Computed values

formula; space group; system; method; remark; result
rock-salt ZrN; Fm-3m; +4.5% shear strain between [001] and [110]; DFT-r2SCAN; doubtful; E_strain 8.656 meV per atom
Cs2HfBr5I; I4mm; +1% uniaxial strain along [110]; PET-OMat-S (machine-learned potential); -; "E_strain 0.105 meV per atom; σ_uniaxial (tensile > 0) 0.080 GPa"
rocksalt MgSe; Fm-3m, No. 225; +2.4% [001] uniaxial strain; r²SCAN+D3(BJ); -; "E_strain 3.892 meV per atom; σ_uniaxial (tensile > 0) 2.494 GPa"
ordered In0.25Al0.75N; P3m1, No. 156; +1.6% biaxial strain parallel to (0001); DFT-PBEsol; -; "E_strain 6.569 meV per atom; mean in-plane normal stress in the tension-positive convention 5.557 GPa"
Ru3Pt2Ni; P4/mmm; +1.5% biaxial strain in the (100) plane; MACE-MPA-0 (machine-learned potential); -; "E_strain 9.181 meV per atom; mean in-plane normal stress in the tension-positive convention 6.837 GPa"
zincblende BeSe; -; shear strain of +2.25% between the [001] and [110] directions; PET-OMAD-S (machine-learned potential); -; "E_strain 1.711 meV per atom; shear component of the stress tensor 1.446 GPa"
Ag3NbS2TeSe; Cm, No. 8; -2% biaxial strain parallel to (001); DFT-PBEsol; -; "E_strain 4.949 meV per atom; mean in-plane normal stress in the tension-positive convention -1.495 GPa"
HgZn4STe4; R3m, No. 160; +0.5% [1-100] uniaxial strain; DFT-r2SCAN; -; "E_strain 0.124 meV per atom; σ_uniaxial (tensile > 0) 0.282 GPa"
ZnIn2SnN4; I-4, No. 82; shear strain of +4.5% between the [100] and [001] directions; DFT-PBEsol; -; "E_strain 7.982 meV per atom; shear component of the stress tensor 3.961 GPa"
Mo3S3Se2Te; Cm, No. 8; +1.5% biaxial strain parallel to (001); GFN1-xTB (tight binding); doubtful: it relaxed to a cell whose proportions differ from the given one's by over 8%; "E_strain 3.983 meV per atom; mean in-plane normal stress in the tension-positive convention 2.203 GPa"
ordered Ga0.5Al0.5P; P-4m2, No. 115; +1% biaxial strain parallel to (001); TPSS; -; "E_strain 1.564 meV per atom; mean in-plane normal stress in the tension-positive convention 1.263 GPa"
chalcopyrite CdSnAs2; -; -1.5% biaxial strain parallel to (100); DFT-r2SCAN; -; "E_strain 2.926 meV per atom; mean in-plane normal stress in the tension-positive convention -1.116 GPa"